formula; space group; case; theory; remark; calculated gap at the face [eV]
orthorhombic Ba4MgSi2N6; Fddd, no. 70; -; a search for surface states (r2SCAN); -; 1.09
chalcopyrite MgSiAs2; I-42d; face: (1 0 2); a search for surface states (r2SCAN+rVV10); -; 0.89
T2-MgAl2C2; -; face: (1 0 0); a search for surface states (r2SCAN); -; 1.38
cassiterite (tin(IV) oxide); -; -; a search for surface states (r2SCAN); may differ on a face or cut of like energy; 1.29